HSE06 with spin–orbit coupling gives n-type conduction in orthorhombic LaLiGe₂ in Pnma a thermopower S with 1e+18 carriers/cm³ at 600 K of 5 μV K⁻¹ and a thermopower S with 1e+19 carriers/cm³ at 600 K of 5 μV K⁻¹.